Computed values

At the r²SCAN on HSE06 geometries level, the H_i-Vac_Al associate in theta-aluminum(III) oxide [C2/m, #12] (charge +1, spin 3/2, on the Al site with 4 O at a mean 1.77 Å, about Cs symmetry, nucleus: Al with 6 O at 1.85 to 2.01 Å, 1.91 Å from the atom with the most spin, mean of 2 alike) (remark: the isotropic part lacks core polarization) shows a ²⁷Al isotropic hyperfine coupling constant of -8.06 MHz and a ²⁷Al anisotropic hyperfine constant b (A∥ = a + 2b) of 0.36 MHz.
At the r²SCAN on HSE06 geometries level, Zn_Al in aluminium nitride (AlN) (charge +1, spin 1, about Cs symmetry, nucleus: Al with 4 N at 1.87 to 1.91 Å, 1.91 Å from the atom with the most spin, mean of 3 alike) (remark: the isotropic part lacks core polarization) shows a ²⁷Al isotropic hyperfine coupling constant of -10.1 MHz and a ²⁷Al anisotropic hyperfine constant b (A∥ = a + 2b) of 0.48 MHz.